Computed values

At the PET-OMAD-S (machine-learned potential) level, V6Cu2CO [P4/mmm] shows a cell volume per atom of 11.6 Å3/atom.